Simulation summary

Formula  Space group  Case  Theory  Remark  Result
3C-silicon carbide  #216  B substitutional on Si, 3C polytype, charge 0, spin 1/2, about C3v symmetry, nucleus: C with 4 Si at 1.89 to 1.90 Å, 2.96 Å from the atom with the most spin, mean of 3 alike  r²SCAN on HSE06 geometries  in a test radical the isotropic part was over 25% off the all-electron value  isotropic ¹³C hyperfine coupling a 16.5 MHz; axial ¹³C hyperfine coupling b (A∥ = a + 2b) 5.14 MHz
carbon  #227  O at a substitutional site, charge +1, spin 1/2, about C3v symmetry, nucleus: C with 4 C at 1.54 to 1.55 Å, 2.52 Å from the atom with the most spin, mean of 6 alike  PBEsol on HSE06 geometries  -  isotropic ¹³C hyperfine coupling a 9.70 MHz; axial ¹³C hyperfine coupling b (A∥ = a + 2b) 1.22 MHz; net spin on the atom (in its Voronoi cell) 0.009 electrons